Calculated properties

crystal; symmetry; method; remark; energy difference ΔE with respect to the Cmcm phase [meV per atom]
NiB; No. 62; RPA@r²SCAN; -; 6.18
FeB-type HfSi; Pnma; r²SCAN-L; doubtful: it includes the strain energy of another functional's geometry; -4.57
ZrSi2; No. 65; MACE-MPA-0 (machine-learned potential); -; 116.1
NbSi; No. 225; MACE-MPA-0 (machine-learned potential); -; 357.4